{"formula": "Ag5Si2S7", "sg": "Cc", "xc": "r²SCAN", "elastic stiffness C11 [GPa]": 81.8, "elastic stiffness C12 [GPa]": 45.7, "elastic stiffness C13 [GPa]": 54.6, "elastic stiffness C22 [GPa]": 57.6, "elastic stiffness C23 [GPa]": 43.0, "elastic stiffness C33 [GPa]": 80.5}
{"formula": "Ti3Fe8Pt", "sg": "P3m1", "xc": "r²SCAN", "nearest-neighbour spacing d(Fe–Fe) [Å]": 2.37, "minimum titanium–iron bond distance d_min [Å]": 2.73, "minimum iron–platinum bond distance d_min [Å]": 2.76}
{"formula": "Er2MnC4", "sg": "P-1", "xc": "r²SCAN", "shear modulus [GPa]": 65.8, "elastic modulus (E) [GPa]": 170, "Poisson ratio": 0.29, "crystallographic density Dx [g/cm^3]": 8.10, "B [GPa]": 134, "universal elastic anisotropy index": 0.74}
{"formula": "Pd2Au6Al", "sg": "C2/m", "xc": "r²SCAN", "interband ε2 at 0.5 eV": 80, "interband ε2 at 0.75 eV": 34, "interband ε2 at 1 eV": 19, "interband ε2 at 1.25 eV": 11, "interband ε2 at 1.5 eV": 8.6, "interband ε2 at 2 eV": 8.6}
{"formula": "NH4H2PO3", "sg": "P21/c", "xc": "r2SCAN+rVV10 shifted to the HSE06 gap", "refractive index n along [010] at λ = 589 nm": 1.55, "n (λ = 589 nm, E at 58° to a)": 1.55, "index of refraction at 589 nm for light polarized 27° from the c-axis": 1.59}
{"formula": "Sr3ScSn2O9", "sg": "P-3m1", "xc": "r²SCAN", "remark": "metallic, and in good metals electrons carry most of the heat", "Pugh's ratio B/G": 1.84, "longitudinal sound velocity [km s⁻¹]": 6.86, "sound velocity vT (shear mode) [km s⁻¹]": 3.85, "mean acoustic wave velocity [km s⁻¹]": 4.29, "Debye temperature [K]": 535, "minimum lattice thermal conductivity [W m⁻¹ K⁻¹]": 1.4}
{"formula": "Ba6AgAu2N", "sg": "R3", "xc": "r²SCAN", "electron occupation of the 2p subshell per nitrogen atom": 4.8, "normalized first moment of the occupied N 2p projected density of states about EF [eV]": -1.83}
{"formula": "Tl2VBr2Cl4", "sg": "C2/m", "xc": "r2SCAN+U+rVV10 shifted to the HSE06 gap", "n (λ = 589 nm, E at 58° to a)": 2.55, "refractive index n along [010] at λ = 589 nm": 2.77, "index of refraction at 589 nm for light polarized 14° from the c-axis": 2.89}
{"formula": "Y3PtIn3Sn2", "sg": "P-62m", "xc": "r²SCAN", "resistivity–mean free path product along the worst axis [×10⁻¹⁶ Ω m²]": 26.1}
{"formula": "HfZr2NiIr2Ga3", "sg": "Amm2", "xc": "r²SCAN", "wavelength of the dip in R(λ) [nm]": 540, "reflectance at the local minimum of the reflection spectrum [%]": 47}
{"formula": "rhenium(III) chloride", "sg": "R-3m", "xc": "r2SCAN+rVV10", "shear modulus [GPa]": 8.5, "elastic modulus (E) [GPa]": 21.6, "Poisson ratio": 0.27, "crystallographic density Dx [g/cm^3]": 4.77, "B [GPa]": 12.2, "universal elastic anisotropy index": 2.6, "experiment": "density = 4.81 g/cm³ (hexagonal)"}
{"formula": "tetragonal potassium copper trifluoride", "sg": "I4/mcm", "xc": "r²SCAN", "compression modulus [GPa]": 63}
{"formula": "K3Sr2USe6", "sg": "C2/m", "xc": "HSE06", "calculated energy band gap [eV]": 2.31}
{"formula": "SrAgMnCl6", "sg": "P-31c", "xc": "r2SCAN+U+rVV10", "saturation magnetization [T]": 0.21, "spin polarisation at the Fermi level [%]": 100}
{"formula": "BaAg2SnF8", "sg": "P2/m", "xc": "r²SCAN", "elastic stiffness C46 [GPa]": -3.1}
{"formula": "Mg4CoO5", "sg": "P-1", "xc": "r2SCAN+U", "density-of-states mass of conduction electrons [m_0]": 12, "electron effective density of states (Nc) at 300 K [cm⁻³]": 1.1e+21, "energy separation to the next conduction band of the same spin [eV]": 0.06, "hole effective mass [m_0]": 33, "hole DOS mass mdh [m_0]": 22, "VB effective density of states at 300 K [cm⁻³]": 2.5e+21}